Zn2Sn2AsP3 [C2], (210) surface / r²SCAN / γ_surf 0.8 J/m^2
MgZnBeTe3 [Cc], (110) slab / r²SCAN / γ_surf 0.3 J/m^2
Sc2TaS6 [R-3], (11-26) surface / r2SCAN+D4 (remark: perhaps lowered by a distortion) / γ_surf 0.3 J/m^2
ScHf7Au8In8 [F-43m], (111) slab / r²SCAN / γ_surf 1.4 J/m^2
TiSi2 [I41/amd], (118) surface / r²SCAN / γ_surf 1.7 J/m^2
Zr2Ni6Rh [C2/m], (110) slab / r²SCAN / γ_surf 2.4 J/m^2
HgTlIn2P4 [I-42m], (103) surface / r2SCAN+rVV10 / γ_surf 0.6 J/m^2
Ta2N [P-31m], (10-11) surface / r²SCAN / γ_surf 2.9 J/m^2